First-principles data

Σ5 (310)[001] symmetric tilt coincidence-site-lattice boundary in CsCl-type RhAl with Nb occupying the Rh site, most stable site, solute coverage of 1 atom per 0.84 nm² / r2SCAN / closest Nb-Al separation at the solute atom: 2.71 Å / closest Nb-Rh separation at the solute atom: 2.83 Å / μ_Hirshfeld(Nb solute): 0.00 Bohr magnetons / Voronoi cell volume of the Nb solute: 16.4 Å³